Calculated properties

1. AlAsIn5N5 (space group No. 1): mBEEF density of states within about 0.4 eV of the Fermi energy 0.063 states/eV per atom
2. C4Hf2NbV (space group No. 2), chlorine replacing carbon (Cl_C) (next to 3 Hf, 1 Nb and 2 V), 1/16 substitution: r²SCAN+SOC density of states within about 0.4 eV of the Fermi energy 0.291 states/eV per atom